First-principles data

ordered In0.5Ga0.5As, lattice Ga atom given an initial recoil energy, CuAu-type ordered zinc blende, 4-fold As coordination, 144-atom cell, T = 0 K, PKA direction [0.79 -1 -0.08] at 30° to the closest bond, passing 0.6 Å from the Ga atom 4.1 Å ahead, one MD run, PKA energy 13.1 eV by r²SCAN molecular dynamics => number of arsenic vacancies remaining 0.00, number of gallium vacancies remaining 1, number of indium vacancies remaining 0.00, residual misplaced atom count (interstitial, shifted or anti-site) 1, N_repl (same-species replacements) 0.00, final distance of the primary recoil atom from its original lattice site 4.9 Å